First-principles data

r2SCAN ΔSCF on r2SCAN+rVV10 geometries run on amorphous Al2O3 with a surface OH density of 7.2 nm⁻², N atom (in C16H41HfN4; bonded to 2 C and Hf; one of 3 alike) of reacted Hf(NEt2)4 (turned into C16H41HfN4 (with H from the slab, on O)), 0.45 nm⁻² coverage (remark: not checked against measurements; one small patch, and a learned potential made the glass; the surface is metastable, as it has a lower form; other products may be lower) finished: core-level N 1s binding-energy shift relative to N bonded to 2 C and Hf in gaseous Hf(NEt2)4 = -0.30 eV, initial-state part of the N 1s shift (relative to N bonded to 2 C and Hf in gaseous Hf(NEt2)4) = 0.16 eV, final-state (screening) part of the N 1s shift (relative to N bonded to 2 C and Hf in gaseous Hf(NEt2)4) = -0.46 eV
PBEsol ΔSCF on r2SCAN+rVV10 geometries run on (101)-oriented α-cristobalite SiO2 with a single-silanol surface concentration of 4.9 × 10¹⁴ cm⁻², N atom (in C7H12NZr; bonded to 2 C and Zr) of the adsorbed product of the step O-Zr(C5H5)(NMe2)2* → O-ZrH(C5H5)(NMe2)* + MeN=CH2 (earlier: ZrCp(NMe2)3 binds at O-H and loses NMe2 as HNMe2), 0.61 nm⁻² coverage (remark: not checked against measurements; the product may have lower forms) finished: ΔE_B N 1s relative to ZrCp(NMe2)3 in the gas phase, N with 2 C and Zr neighbours, averaged over 3 atoms = 0.82 eV
PBEsol ΔSCF on r2SCAN+rVV10 geometries run on clean, distorted cubic TaN(100) surface, N atom (bonded to 3 C, and to Ta of the surface) of intact adsorbed NMe3, 0.65 nm⁻² coverage (remark: not checked against measurements; the thin slab distorts; the surface is metastable, as it has a lower form; the slab is probably too thin, so it may be 0.4 eV off; the hole is probably overscreened in this small cell) finished: core-level N 1s binding-energy shift (relative to N bonded to 3 C in gaseous NMe3, after adding the adsorbate-free surface's work function) = 0.04 eV
r2SCAN ΔSCF on r2SCAN+rVV10 geometries run on bare Ir(111), N atom (bonded to 2 C and Ta, and to Ir of the surface; one of 3 alike) of intact adsorbed Ta(NMe2)5, coverage 0.98 per nm² (remark: not checked against measurements; partly dissociated, with a bond stretched by over 18%) finished: core-level N 1s binding-energy shift (relative to N bonded to 2 C and Ta in gaseous Ta(NMe2)5, a mean over 5 such atoms, after adding the adsorbate-free surface's work function) = 1.19 eV, initial-state part of the N 1s shift (relative to N bonded to 2 C and Ta in gaseous Ta(NMe2)5, a mean over 5 such atoms, after adding the adsorbate-free surface's work function) = 3.50 eV, final-state (screening) part of the N 1s shift (relative to N bonded to 2 C and Ta in gaseous Ta(NMe2)5, a mean over 5 such atoms, after adding the adsorbate-free surface's work function) = -2.31 eV
HSE06 ΔSCF on r2SCAN+rVV10 geometries run on OH/H2O-terminated AlN(0001) (3:1, one adsorbate on each top Al atom), N atom (bonded to 2 C and Hf) of intact adsorbed Hf(NMe2)4, 1.00 nm⁻² coverage (remark: not checked against measurements; the slab has an unscreened polarization field; the surface is metastable, as it has a lower form; at best metastable, as a reacted form is lower) finished: N 1s XPS peak shift in binding energy, with N bonded to 2 C and one Hf in vapor-phase Hf(NMe2)4 set to zero = -0.91 eV
r2SCAN ΔSCF run on beta-silicon nitride, Ti–Al defect pair (Ti_Si–Al_Si), charge -1, atom: N with 1 Si at 1.69 Å, 1 Al at 1.83 Å and 1 Ti at 1.83 Å, 1.8 Å from the defect (remark: such values missed their lab check) finished: ΔE_B(N 1s) relative to the same site in the perfect lattice = -1.67 eV, N 1s XPS chemical shift vs. the mean of all nitrogen sites in the defect-free crystal = -1.57 eV, N 1s BE shift due to initial-state effects, relative to the same lattice site in the pristine bulk = -1.23 eV, core-hole screening component of the nitrogen 1s XPS chemical shift vs. the same crystallographic site in the defect-free crystal = -0.44 eV
HSE06 ΔSCF on r2SCAN+rVV10 geometries run on amorphous InGaZnO4 with a surface OH density of 6.9 nm⁻², N atom (in C12H33N4Zr; bonded to 2 C and Zr, and to Ga of the surface) of reacted Zr(NEtMe)4 (turned into C12H33N4Zr (with H from the slab, on Ga and O)), 0.43 nm⁻² coverage (remark: not checked against measurements; one small patch, and a learned potential made the glass; the surface is metastable, as it has a lower form; other products may be lower) finished: N 1s core-level shift with respect to N bound to 2 C and Zr in gaseous Zr(NEtMe)4 = 0.44 eV
PBEsol ΔSCF on r2SCAN+rVV10 geometries run on bare Al(111) slab, N atom (in NH2; bonded to 2 H, and to 2 Al of the surface; one of 2 alike) of the adsorbed product of the step N2H4 → NH2* + NH2* (N2H4 dissociates at its N-N bond), 0.91 nm⁻² coverage (remark: not checked against measurements; the product may have lower forms) finished: work-function-corrected N 1s BE shift (adsorbate-free surface Φ added) relative to N bonded to 2 H and N in gas-phase N2H4 = -3.01 eV
HSE06 ΔSCF on r2SCAN geometries run on wurtzite gallium nitride [P6_3mc, no. 186], F–Ca defect pair (F_N–Ca_Ga), charge +1, atom: N with 3 Ga at 1.89 to 1.90 Å and 1 Ca at 2.21 Å, 2.2 Å from the defect (remark: such values missed their lab check) finished: ΔBE(N 1s) vs. defect-free bulk = -0.60 eV
r2SCAN ΔSCF on r2SCAN+rVV10 geometries run on bare Pt(111) slab, N atom (in N2; bonded to N) of reacted N2O (split into N2 (on Pt) and O (on Pt)), 0.94 nm⁻² coverage (remark: not checked against measurements; other products may be lower) finished: core-level N 1s binding-energy shift (relative to N bonded to N and O in gaseous N2O, after adding the adsorbate-free surface's work function) = -7.42 eV, initial-state part of the N 1s shift (relative to N bonded to N and O in gaseous N2O, after adding the adsorbate-free surface's work function) = -2.51 eV, final-state (screening) part of the N 1s shift (relative to N bonded to N and O in gaseous N2O, after adding the adsorbate-free surface's work function) = -4.91 eV
r2SCAN ΔSCF on r2SCAN+rVV10 geometries run on bare (010) β-Ga2O3, N atom (in C4H12N2Si; bonded to 2 C and Si, and to Ga of the surface) of reacted SiH(NMe2)3 (split into C4H12N2Si (on Ga and O), H (on Ga) and C2H6N (on Ga)), 0.73 nm⁻² coverage (remark: not checked against measurements; the surface is metastable, as it has a lower form; other products may be lower) finished: ΔBE(N 1s) vs. N bonded to 2 C and Si in SiH(NMe2)3(g) = 1.85 eV, initial-state contribution to ΔE_B(N 1s), referenced to the N site with one Si and 2 C neighbors in HSi[N(CH3)2]3(g) = 3.24 eV, final-state effect in the N 1s core-level binding energy shift with respect to N coordinated to 2 C and Si in gas-phase 3DMAS = -1.39 eV
HSE06 ΔSCF on r2SCAN+rVV10 geometries run on surface-hydroxylated m-ZrO2(-111) (4.5 OH_br/nm²), N atom (bonded to H, C and Si, and to Zr of the surface) of intact adsorbed SiH2(NHtBu)2, 0.75 nm⁻² coverage (remark: not checked against measurements; a bond of the surface opens) finished: core-level N 1s binding-energy shift (relative to N bonded to H, C and Si in gaseous SiH2(NHtBu)2) = -0.48 eV
HSE06 ΔSCF on r2SCAN+rVV10 geometries run on bare MgO(100), N atom (bonded to 2 C and Zr) of intact adsorbed Zr(NMe2)4, coverage 0.71 per nm² (remark: not checked against measurements) finished: core-level shift (CLS) of N 1s relative to N with 2 C and one Zr as bonded neighbours in the isolated Zr(NMe2)4 molecule = -0.99 eV
RPBE ΔSCF on r2SCAN+rVV10 geometries run on pristine TiN(100), N atom (bonded to 2 C and Hf) of intact adsorbed Hf(NEtMe)4, 0.56 nm⁻² coverage (remark: not checked against measurements; the hole is probably overscreened in this small cell; a charge-transfer final state, so the main line may lie higher) finished: core-level N 1s binding-energy shift (relative to N bonded to 2 C and Hf in gaseous Hf(NEtMe)4, after adding the adsorbate-free surface's work function) = -1.41 eV
r2SCAN ΔSCF on r2SCAN+rVV10 geometries run on bare GaAs(110), N atom (bonded to 2 H and N) of intact adsorbed N2H4, coverage 0.74 per nm² (remark: not checked against measurements) finished: N 1s CLS vs. the N site with 2 H and one N as bonded neighbors in gas-phase N2H4 = -0.52 eV, N 1s chemical shift in the initial-state approximation, referenced to nitrogen bonded to 2 H and one N in the free N2H4 molecule = 1.60 eV, relaxation contribution to the N 1s chemical shift, referenced to nitrogen bonded to 2 H and one N in the free N2H4 molecule = -2.12 eV
all-electron r2SCAN ΔSCF on r2SCAN+rVV10 geometries run on gaseous acetonitrile (MeCN), N atom (bonded to C), isolated molecular species finished: XPS chemical shift of N 1s vs. N bonded to 3 H in NH3(g) = -0.21 eV